compound; space group; system; functional; substitution energy E_sub [eV]
Ti2CGe MAX phase; P63/mmc; V substituting for Ti, 1 in 16; PBE; 0.70